Simulation summary

r²SCAN+rVV10 shifted to the HSE06 gap gives K$_{3}$SnGe$_{2}$Br$_{9}$ (P$\bar{3}$m1, trigonal) a calculated absorption onset relative to the band gap of 0.05 eV, an optical absorption edge at 10 μm⁻¹ (direct transitions only) of 1.84 eV, a direct optical absorption coefficient α at λ = 589 nm of 15 per μm and a photovoltaic efficiency limit of a 0.5 μm film from direct optical transitions of 23.3 %.